Compound; Space group; System; lab value; Method; 589 nm reflectivity [%]; Index of refraction at 589 nm; Extinction coefficient at 589 nm; Index of refraction at 193 nm; Extinction coefficient at 193 nm
GeS3; P21/m, monoclinic; pressure: 1.5 GPa; GeS3 (amorphous) at ambient pressure: refractive index 2.113 (at 589 nm); r2SCAN+rVV10; 49.50; 3.049; 2.785; 1.635; 1.674